Calculated properties

1T-PtSe2 (P-3m1) by r2SCAN+rVV10 → shear modulus G 30 GPa, E-modulus 73 GPa
Ca4MnF10 (I4/m, No. 87) by r2SCAN+U → shear modulus G 40 GPa, E-modulus 105 GPa
CaYIn (P6_3/mmc, No. 194) by r2SCAN → shear modulus G 32 GPa, E-modulus 79 GPa
NbV2C2 (R-3m, No. 166) by r2SCAN → shear modulus G 132 GPa, E-modulus 335 GPa
Zn5In2Te8 (I-4m2, No. 119) by r2SCAN → shear modulus G 21 GPa, E-modulus 53 GPa
Cu7Al (Fm-3m, No. 225) by r2SCAN → shear modulus G 56 GPa, E-modulus 150 GPa
PdAu (I4_1/amd, No. 141) by r2SCAN → shear modulus G 47 GPa, E-modulus 129 GPa
Zr6C5 (C2/m, No. 12) by PBEsol → shear modulus G 148 GPa, E-modulus 355 GPa
La3Zn2 (P4/mbm, No. 127) by r2SCAN → shear modulus G 11 GPa, E-modulus 29 GPa
Co4Ir5 (Immm, No. 71) by r2SCAN → shear modulus G 137 GPa, E-modulus 354 GPa
CdGa4As4Se (R3m, No. 160) by r2SCAN+rVV10 → shear modulus G 38 GPa, E-modulus 97 GPa
La2Mn2Si2C (C2/m, No. 12) by r2SCAN → shear modulus G 52 GPa, E-modulus 128 GPa
La3Si4 (Immm, No. 71) by r2SCAN → shear modulus G 49 GPa, E-modulus 121 GPa
BaPd2Cd3 (P6/mmm) by r2SCAN+rVV10 → shear modulus G 24 GPa, E-modulus 66 GPa
Rb2SrNb2O7 (I4/mmm) by r2SCAN → shear modulus G 47 GPa, E-modulus 120 GPa
PuHgBi2 (P4/nmm, No. 129) by r2SCAN → shear modulus G 17 GPa, E-modulus 45 GPa
Y4RhAg (F-43m, No. 216) by r2SCAN → shear modulus G 25 GPa, E-modulus 65 GPa
Zn2Al2S5 (C2, No. 5) by r2SCAN → shear modulus G 32 GPa, E-modulus 81 GPa
NaSrTa2O6 (Cmmm) by r2SCAN → shear modulus G 105 GPa, E-modulus 262 GPa
Fe5AlSi4 (P21) by r2SCAN → shear modulus G 120 GPa, E-modulus 297 GPa
Bi5Ir2O12 (C2/m) by r2SCAN → shear modulus G 48 GPa, E-modulus 128 GPa
FeCoPt2 (P4/mmm, No. 123) by r2SCAN → shear modulus G 96 GPa, E-modulus 251 GPa
La5C2Br9 (P-1, No. 2) by r2SCAN → shear modulus G 15 GPa, E-modulus 39 GPa
La3SnSi (Cmmm, No. 65) by r2SCAN+rVV10 → shear modulus G 31 GPa, E-modulus 78 GPa
Ta3GeC2 (P6_3/mmc, No. 194) by r2SCAN → shear modulus G 114 GPa, E-modulus 297 GPa
Ba2GdO4 (I4/mmm, No. 139) by r2SCAN → shear modulus G 43 GPa, E-modulus 110 GPa
ErO(NO3) (Aem2) by r2SCAN+rVV10 → shear modulus G 34 GPa, E-modulus 83 GPa
CaHf3N4 (I4/mmm, No. 139) by r2SCAN+rVV10 → shear modulus G 181 GPa, E-modulus 436 GPa
Ba8ScRh7F40 (P-1, No. 2) by r2SCAN → shear modulus G 29 GPa, E-modulus 74 GPa
Hf2Sb3Te (Pnnm, No. 58) by r2SCAN → shear modulus G 43 GPa, E-modulus 111 GPa
LaZrPt (P4/nmm, No. 129) by r2SCAN → shear modulus G 25 GPa, E-modulus 70 GPa
ZrCu6Si2 (P4/mmm, No. 123) by r2SCAN → shear modulus G 56 GPa, E-modulus 149 GPa